First-principles data

Calculations on the point defect In_{i}[0] in monoclinic In8P6AsSb in Pm, no. 6 (32-atom supercell, referenced to the pure elements) with vdW-DF (remark: doubtful: it includes the strain energy of another functional's geometry) yield an E_f of 3.86 eV. With PBEsol, we obtain for the point defect Va_{Rh}[0] in monoclinic calcium rhodium germanide (CaRhGe2) in C2/m, no. 12 (32-atom supercell, referenced to the pure elements) an E_f of 2.00 eV. Calculations on the point defect Mo_{Zr}[0] in rhombohedral titanium zirconium molybdenum carbide (Ti2ZrMoC4) in R3m, no. 160 (32-atom supercell, referenced to the pure elements) with BLYP (remark: doubtful: it includes the strain energy of another functional's geometry) yield an E_f of 1.61 eV. Calculations on the point defect Va_{Ti}[0] (site 2 of 2) in tetragonal AlGaRh2Fe2Ti2 in P-4m2, no. 115 (32-atom supercell, referenced to the pure elements) with MACE-MPA-0 (machine-learned potential) yield an E_f of 3.51 eV.